Formula  Symmetry  Case  Functional  Remark  Result
(100)-oriented Ga2STe2 surface  Imm2  12.3 Å film  DFT-HSE06  -  mean nearest-neighbour distance 2.370 Å; separation of the film's two opposite outermost atomic planes 11.48 Å; closest atom–atom distance 2.207 Å
ZnPt6W  P4/mmm  neutral interstitial He atom, 32-atom cell, from the pure elements  r2SCAN+SOC  doubtful: it includes the strain energy of another functional's geometry  formation enthalpy 4.41 eV